Task: estimate the r2SCAN result for TaNi2 on O-terminated diamond(001).
Answer: interfacial energy -3.68 J/m2

Task: estimate the r2SCAN result for Cr3Si/Ga2AsP(001).
Answer: interfacial energy 2.18 J/m2

Task: estimate the r2SCAN result for PtTe2/AlGaN2(0001).
Answer: interfacial energy 1.65 J/m2

Q: What does r2SCAN give for ScPd3/diamond(001)?
A: The interfacial energy is 4.26 J/m2.

Q: What does r2SCAN give for Fe3Si/c-BN(110)?
A: The interfacial energy is 4.08 J/m2.

Task: estimate the r2SCAN result for Rh2P on InGaP2(001).
Answer: interfacial energy 0.81 J/m2

Task: estimate the r2SCAN result for NiSi/Si(001), with interfacial S.
Answer: interfacial energy 1.24 J/m2

Q: What does r2SCAN give for Hf2Au/Ge(001)?
A: The interfacial energy is 0.13 J/m2.

Task: estimate the r2SCAN result for Sc5Sn3/AlAs(110).
Answer: interfacial energy -0.28 J/m2

Q: What does r2SCAN give for CaAu5 on SiGe(110)?
A: The interfacial energy is 0.37 J/m2.

Q: What does r2SCAN give for PdH/AlSb(001)?
A: The interfacial energy is -0.85 J/m2.

Task: estimate the r2SCAN result for VNi3/CdTe(110).
Answer: interfacial energy 1.21 J/m2

Task: estimate the r2SCAN result for AuSb2 on AlGaSb2(001).
Answer: interfacial energy 0.57 J/m2

Q: What does r2SCAN give for LaOs2/CdSe(0001)?
A: The interfacial energy is -1.48 J/m2.

Task: estimate the r2SCAN result for Hf/InGaP2(110).
Answer: interfacial energy -1.38 J/m2

Task: estimate the r2SCAN result for NiSi2/Si(111), with interfacial P.
Answer: interfacial energy 0.30 J/m2

Task: estimate the r2SCAN result for PdGe on 3C-SiC(001).
Answer: interfacial energy 1.34 J/m2

Task: estimate the r2SCAN result for Pd/SiGe(001).
Answer: interfacial energy -3.49 J/m2

Task: estimate the r2SCAN result for Tl/4H-SiC(000-1).
Answer: interfacial energy 2.25 J/m2

Task: estimate the r2SCAN result for WRh3 on ZnO(10-10).
Answer: interfacial energy 1.89 J/m2

Q: What does r2SCAN give for AuZn/c-BN(110)?
A: The interfacial energy is 3.64 J/m2.

Q: What does r2SCAN give for Ta5B6/GaSb(110)?
A: The interfacial energy is 1.54 J/m2.

Q: What does r2SCAN give for Ru2Si/Ga2AsP(001)?
A: The interfacial energy is 0.97 J/m2.

Task: estimate the r2SCAN result for Tl/ZnTe(110).
Answer: interfacial energy 0.19 J/m2